Crystal; Symmetry; Theory; Result
Sr3Zr2O7; #36; the study of doping limits (r²SCAN, against HSE06's band edges); "n-type Fermi-level pinning position below the conduction band edge -0.15 eV; p-type doping limit above the VBM 1.15 eV"
CuAu-ordered GaAlAs2; -; the study of doping limits (r²SCAN+rVV10, against HSE06's band edges); "n-type Fermi-level pinning position below the conduction band edge -0.23 eV; p-type doping limit above the VBM -0.51 eV; minimum of the electron and hole doping limits -0.51 eV"
spinel Lu2MgSe4; -; the study of doping limits (r²SCAN+rVV10, against HSE06's band edges); "n-type Fermi-level pinning position below the conduction band edge -0.56 eV; p-type doping limit above the VBM 0.06 eV"
CdZn2Se3; Cc; the study of doping limits (r²SCAN+rVV10, against HSE06's band edges); "n-type Fermi-level pinning position below the conduction band edge -0.31 eV; p-type doping limit above the VBM -0.36 eV"
α-BiTaO4; -; the study of doping limits (r²SCAN, against HSE06's band edges); "n-type Fermi-level pinning position below the conduction band edge 0.95 eV; p-type doping limit above the VBM 1.23 eV"
Dy12Ge5S28; #1; the study of doping limits (r²SCAN+rVV10, against HSE06's band edges); "n-type Fermi-level pinning position below the conduction band edge 0.08 eV; p-type doping limit above the VBM 0.71 eV"
Ag2HgGeSe4; #121; the study of doping limits (r²SCAN+rVV10, against HSE06's band edges); "n-type Fermi-level pinning position below the conduction band edge -0.139 eV; p-type doping limit above the VBM 0.19 eV"
CdZnSi2As4; #82; the study of doping limits (r²SCAN, against HSE06's band edges); "n-type Fermi-level pinning position below the conduction band edge 0.40 eV; p-type doping limit above the VBM -0.09 eV; minimum of the electron and hole doping limits -0.09 eV"
TlZnF3; #221; the study of doping limits (r²SCAN, against HSE06's band edges); n-type Fermi-level pinning position below the conduction band edge 1.49 eV
NdAsTe; #62; the study of doping limits (r²SCAN+rVV10, against HSE06's band edges); "n-type Fermi-level pinning position below the conduction band edge -0.65 eV; p-type doping limit above the VBM -0.60 eV; minimum of the electron and hole doping limits -0.65 eV"
TlSbTe2; #166; the study of doping limits (r²SCAN, against HSE06's band edges); "n-type Fermi-level pinning position below the conduction band edge 0.08 eV; p-type doping limit above the VBM -0.41 eV"
As2Te3; #14; the study of doping limits (r²SCAN+rVV10, against HSE06's band edges); n-type Fermi-level pinning position below the conduction band edge 0.11 eV
SrAl2Te4; #97; the study of doping limits (r²SCAN, against HSE06's band edges); "n-type Fermi-level pinning position below the conduction band edge 0.27 eV; p-type doping limit above the VBM 0.35 eV; minimum of the electron and hole doping limits 0.27 eV"
Ag2In2Se3S; C2; the study of doping limits (r²SCAN, against HSE06's band edges); "n-type Fermi-level pinning position below the conduction band edge -0.25 eV; p-type doping limit above the VBM 0.01 eV"
Ag2ZnSnSe2S2; #1; the study of doping limits (r²SCAN+rVV10, against HSE06's band edges); "n-type Fermi-level pinning position below the conduction band edge 0.229 eV; p-type doping limit above the VBM 0.13 eV"
Ba7Bi4O; #12; the study of doping limits (r²SCAN+rVV10, against HSE06's band edges); "n-type Fermi-level pinning position below the conduction band edge 0.91 eV; p-type doping limit above the VBM 1.30 eV"